Task: estimate the r²SCAN+rVV10 result for MoS2Te2V (P-6m2).
Answer: electronic density of states near the Fermi level (within about 0.2 eV) 0.454 states/eV per atom, spin polarisation in the vicinity of the Fermi level 10.24 % and largest atomic spin magnetic moment 1.253 μB

Task: estimate the PET-MAD-S 1.6 (machine-learned potential) result for WTaGe2Si2 (P4mm).
Answer: atomic volume 14.6 Å³ per atom